Simulation summary

GaSc$_{4}$C$_{2}$Sb (P$\bar{6}$m2)
functional: DFT-r2SCAN
calculated electronic band gap E$_{g}$ with SOC included: 0.00 eV

C$_{10}$H$_{12}$MnN$_{2}$O$_{6}$ (C2/c)
functional: r2SCAN+rVV10
absolute value of the nuclear quadrupole coupling constant of manganese: 9.96 MHz
highest ν$_{NQR}$(Mn): 2.99 MHz

IrRhNiSc (Pmmm)
functional: DFT-r2SCAN
Im ε$_{inter}$ at ħω = 0.5 eV: 42
Im ε$_{inter}$ at ħω = 0.75 eV: 57
Im ε$_{inter}$ at ħω = 1 eV: 66
Im ε$_{inter}$ at ħω = 1.25 eV: 60
Im ε$_{inter}$ at ħω = 1.5 eV: 33
Im ε$_{inter}$ at ħω = 2 eV: 18

Tl2Ag2ThS4 (C2/m)
functional: r2SCAN+rVV10
electron m* at 21° relative to the c axis: 0.22 m_e
electron effective mass along [010]: 0.37 m_e
electron effective mass at 13° from [101]: 0.68 m_e